Computed values

At the r2SCAN+rVV10 level, lithium gallium ditelluride (LiGaTe2) in P-4m2 shows a total magnetic moment per atom of 0.00 Bohr magnetons per atom. At the r2SCAN meta-GGA level, Ba2Al8S13 in Pm shows a calculated Eg^dir of 3.11 eV. At the r2SCAN meta-GGA level, AcRh2Ge in Cmcm (slab: large) (remark: −0.88 eV on another face) shows a r²SCAN adsorption energy of H2O of -0.63 eV. At the r2SCAN+rVV10 level, Au in R-3 shows a crystal density of 18.51 g/cc, an energy relative to the most stable decomposition products of 58 meV per atom, a cohesive energy Ec of 3.76 eV/atom and a total density of states (TDOS) at EF of 0.28 per eV per atom. In the lab, Au (Fm-3m) shows a cohesive energy of 364.7 kJ/mol. In the lab, Au (native gold, Fm-3m) shows a density of 19.3 g/cm³.